Within DFT-r2SCAN, NbW4CN4 (P3m1, trigonal) is found to have a lattice parameter a of 2.891 Å and a cell length c of 14.35 Å. the Ca2CdSb2 (0 1 0) surface (Pnma, orthorhombic) (9.2 Å thick film) was studied in AM05, where its ionization potential (IP) equals 3.80 eV. Within DFT-PBEsol, TiMoGe2Si2 (F222, orthorhombic) is found to have a density of electronic states g(E) within roughly 0.4 eV on either side of the Fermi level of 0.419 states/eV per atom, a Voigt–Reuss–Hill shear modulus of 110.8 GPa, a Hill-averaged Young's modulus of 271.3 GPa, a Poisson's ratio νH in the Hill approximation of 0.225, an aggregate compressional wave velocity VP of 6.835 km s⁻¹ and a polycrystalline transverse sound velocity of 4.074 km s⁻¹. MnFe3PtNi3 (Imm2, orthorhombic) was studied in DFT-PBEsol, where its bulk modulus K equals 189 GPa. the In4HgSe3 (0 1 0) surface (Pmn2_1, orthorhombic) (8.0 Å thick film) was studied in DFT-HSE06, where its CBM depth below vacuum equals 3.44 eV. Ge substituting for Bi in Ga2AsBi (I-42d, tetragonal) (10% Ge-doped) was studied in DFT-r2SCAN (remark: doubtful: the k-mesh, or the interpolation on it, may be too coarse), where its per-atom volume change ΔV/V0 equals -1.972 %. Within DFT-r2SCAN, the Si2GeSn (0 1 0) surface (Fmm2, orthorhombic) (9.7 Å thick hydrogen-passivated film) is found to have an E_surf with the bulk solid and H2 molecules as reference states of 0.300 J/m². the ScHfRhCo (1 1 0) surface (F-43m, cubic) (11.2 Å thick film) was studied in optB86b-vdW, where its net magnetic moment μ equals 0.02 μ_B/atom. Within HSE06+D3, a 2D sheet of MgGeO3 (P2_1/m, monoclinic) (thickness 1 layer) is found to have a cleaving energy of 0.37 J/m². Cd7HgSe7Te (Cm, monoclinic) was studied in HLE16, where its calculated maximum gap around the Fermi energy equals 1.182 eV and its calculated ε(lowest unoccupied) − ε(highest occupied) equals 1.182 eV. the Cs2AuCuSe2 (0 1 0) surface (C2/m, monoclinic) (8.1 Å thick film) was studied in DFT-PBEsol, where its CBM depth below vacuum equals 2.68 eV. Within DFT-r2SCAN, a neutral Cd vacancy in a sheet of CdI2 (36-atom simulation cell) is found to have a CBM depth below vacuum of 6.68 eV. A neutral Mn vacancy in HfMnO4 (P2/c, monoclinic) (24-atom simulation cell) was studied in SCAN+rVV10 (remark: not the ground state), where its calculated maximum gap around the Fermi energy equals 1.668 eV and its calculated ε(lowest unoccupied) − ε(highest occupied) equals 0.000 eV. Within DFT-r2SCAN, Co substituting for Ni (site 2 of 4) in Ni9Si2Sb (P4/mmm) (11.1% Co) is found to have a lattice parameter a of 3.563 Å, a cell length c of 10.48 Å, an average distance from the impurity site to the 12 nearest atoms of 2.459 Å and a per-atom volume change ΔV/V0 of -0.276 %. The (100) surface of HfTiNiSi2 (I-4m2) (9.5 Å film) was studied in DFT-PBEsol, where its specific surface energy equals 1.83 J/m². Tm2Au2In (P4/mbm, tetragonal) was studied in PET-OMat-S (machine-learned potential), where its ΔEf equals -0.85 eV per atom.